Simulation summary

Crystal, System, Theory, Remark, Result
O diffusion along the Σ13 (431)[-111] symmetric tilt grain boundary in fcc Cu, -, GGA-PBEsol, the same calculation in r2SCAN missed its lab check, energy of the substitutional O above the most stable state of O there 0.00 eV; energy of the interstitial O above the most stable state of O there 0.14 eV
O diffusion along the Σ5 (310)[001] symmetric tilt grain boundary in bcc Nb, -, GGA-PBEsol, the same calculation in r2SCAN missed its lab check, energy of the substitutional O above the most stable state of O there 1.25 eV; energy of the interstitial O above the most stable state of O there 0.00 eV
O migration along the N-terminated Ir(111)/TiN(111) coincidence interface, "16:13 surface unit cells, twist angle 13.9°, in-plane strain in TiN of 0.8% and 0.8%", GGA-PBEsol, the same calculation in r2SCAN missed its lab check; an idealized interface, energy of the substitutional O above the most stable state of O there 0.90 eV
O diffusion along the Σ3(112)[1-10] symmetric tilt GB in fcc Ir, -, GGA-PBEsol, the same calculation in r2SCAN missed its lab check, energy of the substitutional O above the most stable state of O there 0.21 eV; energy of the interstitial O above the most stable state of O there 0.00 eV